Within r2SCAN+U, TiRb3F6 [P-1] is found to have an average Bader volume of Rb of 26.2 Å^3, an average Bader volume of Ti of 8.0 Å^3 and an average Bader volume of F of 16.8 Å^3.
Within r2SCAN+rVV10, Bi2In3S7 [Cmc21] is found to have an average Bader volume of Bi of 22.9 Å^3, an average Bader volume of In of 18.3 Å^3 and an average Bader volume of S of 27.6 Å^3.
PtB [P-3m1] was studied in DFT (r2SCAN), where its average Bader volume of Pt equals 17.4 Å^3 and its average Bader volume of B equals 5.8 Å^3.
Within r2SCAN+rVV10, Pt2PTe2 [P63/mmc] is found to have an average Bader volume of P of 16.4 Å^3, an average Bader volume of Pt of 19.1 Å^3 and an average Bader volume of Te of 26.0 Å^3.